Calculated properties

According to HSE06, double perovskite OsCrSr₂O₆ (R3̄, No. 148) has a calculated minimum direct energy gap of 3.00 eV and a ρ_calc of 7.21 g/cm3.
According to PBE, Zn₂IrTh₆ (I4/m, No. 87) has a ρ_calc of 11.86 g/cm3, an energy above the convex hull of competing phases of 37 meV per atom, a crystal binding energy relative to isolated atoms of 5.56 eV atom⁻¹ and an electronic DOS g(EF) of 1.32 per eV per atom.